amorphous HfO2 with 6.7 OH per 100 Å² of surface, reaction ZnEt2 → ZnEt* + Et* (ZnEt2 = diethylzinc), 1.19 nm² slab cell, gas phase at 10 Pa by transition-state theory on rev-vdW-DF2//r2SCAN+rVV10 (remark: this method missed its lab check on sticking probabilities; one patch of a glass that a learned potential made; with estimated vibrations) → log10(k/s⁻¹) from the adsorbed state at 250 °C 6.0
W (110), bare, reaction ZrCp(NMe2)3 → Zr(C5H5)(NMe2)2* + NMe2* (ZrCp(NMe2)3 = (cyclopentadienyl)tris(dimethylamido)zirconium) at a full inhibitor layer of (dimethylamino)trimethylsilane (bound by SiMe3(NMe2) → SiC5H14N* + ½ H2; 2.0 per nm²), 1.48 nm² slab cell, gas phase at 10 Pa by transition-state theory on optB88-vdW//r2SCAN+rVV10 (remark: not checked against measurements; an unconfirmed saddle; the inhibitors move aside, over an unknown barrier; with estimated vibrations) → log10(k/s⁻¹) from the adsorbed state at 250 °C -18.8
bare Ru(0001), reaction Hf(MeCp)2Me2 → Hf(MeCp)Me2* + MeCp* (Hf(MeCp)2Me2 = dimethylbis(methylcyclopentadienyl)hafnium) at a full inhibitor layer of aniline (bound by aniline → C6H6N* + ½ H2; 1.9 per nm²), 1.57 nm² cell, gas at 10 Pa by transition-state theory on optB88-vdW//r2SCAN+rVV10 (remark: not checked against measurements; from a constrained structure, not a true saddle; other bonds change too; with estimated vibrations) → log10(k/s⁻¹) from the adsorbed state at 250 °C -1.0
amorphous WO3 with 4.1 OH per nm² (a model of tungsten's native oxide), carrying the product of Mo(PhEt)2 → Mo(PhEt)* + PhEt, reaction Mo(PhEt)* + H2 → MoH(PhEt)* + H* (with that H on an atom that held the fragment), 1.46 nm² slab cell, gas phase at 10 Pa by transition-state theory on HSE06-D3(BJ)//r2SCAN+rVV10 (remark: not checked against measurements; a higher saddle may lie on the way; a lower path may exist; a spin crossing wasn't calculated; one patch of a glass that a learned potential made; the precursor's own reaction is doubtful; with estimated vibrations) → log10(k/s⁻¹) from the adsorbed state at 250 °C 1.9